Computed values

At the r2SCAN meta-GGA level, HP2-SiS$_{2}$ shows a K$_{0}$ of 24 GPa.

At the r2SCAN meta-GGA level, GaZr$_{4}$N$_{3}$ [P6$_{3}$/mmc] shows a Fermi-level DOS projected onto Ga 4s orbitals (per eV per Ga atom) of 0.024, a Fermi-level DOS projected onto Ga 4p orbitals (per eV per Ga atom) of 0.15, a Fermi-level DOS projected onto Zr 4d orbitals (per eV per Zr atom) of 0.38 and a Fermi-level DOS projected onto N 2p orbitals (per eV per N atom) of 0.061.

At the r2SCAN meta-GGA level, Pd5AuIn3 [P63/mcm] shows a (ρλ)_max (worst transport axis) of 14.6 ×10⁻¹⁶ Ω m².

At the r2SCAN+U level, FeScTeO$_{6}$ [P4$_{2}$nm] shows an electron eff. mass (ab plane) of 17 mₑ and a conduction-band effective mass along c of 1.6 mₑ.